DFT results

1. hexagonal GeSb4Te7 in P-3m1, -2% biaxial strain in the (0001) plane: rVV10 unit-cell edge length a 4.290 Å, c-axis length 24.47 Å, volumetric mass density 6.186 g/cm³, mean nearest-neighbour (NN) spacing 3.051 Å, minimum first-shell distance around Ge 3.030 Å, distance from Ge to its farthest first-shell neighbor 3.030 Å [expt.: unstrained GeSb4Te7 (hexagonal, P-3m1): a = 4.21, c = 23.65 Å; unstrained GeSb4Te7 (trigonal, P-3m1): density 6.503 g/cm³ (calculated from lattice parameters)]
2. Mg6CdFeO8 in P4/mmm, -0.5% biaxial strain in the (001) plane: PBE unit-cell edge length a 4.358 Å, c-axis length 8.696 Å, volumetric mass density 4.444 g/cm³, mean nearest-neighbour (NN) spacing 2.128 Å, minimum first-shell distance around Cd 2.179 Å, distance from Cd to its farthest first-shell neighbor 2.306 Å
3. Pb2HfSnO6 in Pmm2: PBEsol unit-cell edge length a 4.097 Å, cell parameter along the b axis 8.147 Å, c-axis length 4.155 Å, volumetric mass density 9.671 g/cm³, mean nearest-neighbour (NN) spacing 2.131 Å, minimum first-shell distance around O 1.987 Å
4. KNaPbN2 in P-4m2, uniaxial strain ε = -0.75% along [110]: PBE unit-cell edge length a 4.087 Å, c-axis length 6.455 Å, volumetric mass density 4.579 g/cm³, mean nearest-neighbour (NN) spacing 2.462 Å, minimum first-shell distance around Pb 2.351 Å, distance from Pb to its farthest first-shell neighbor 2.351 Å
5. AuAg3 in Pmmn, uniaxial strain ε = +2.4% along [010]: PBEsol unit-cell edge length a 2.832 Å, cell parameter along the b axis 9.658 Å, c-axis length 4.937 Å, volumetric mass density 12.80 g/cm³, mean nearest-neighbour (NN) spacing 2.832 Å, minimum first-shell distance around Ag 2.832 Å
6. BaPbSn2O6 in P4/mmm, uniaxial strain ε = -0.5% along [001]: r2SCAN unit-cell edge length a 4.114 Å, c-axis length 8.170 Å, volumetric mass density 8.139 g/cm³, mean nearest-neighbour (NN) spacing 2.215 Å, minimum first-shell distance around O 2.023 Å, distance from O to its farthest first-shell neighbor 2.062 Å
7. Al4PSb3 in Pmm2, -1% (001) biaxial strain: PBEsol unit-cell edge length a 4.192 Å, cell parameter along the b axis 8.406 Å, c-axis length 6.028 Å, volumetric mass density 3.941 g/cm³, mean nearest-neighbour (NN) spacing 2.518 Å, minimum first-shell distance around Sb 2.629 Å
8. NaLiSe2 in P6_3/mmc: r2SCAN unit-cell edge length a 4.487 Å, c-axis length 10.23 Å, volumetric mass density 3.498 g/cm³, mean nearest-neighbour (NN) spacing 2.681 Å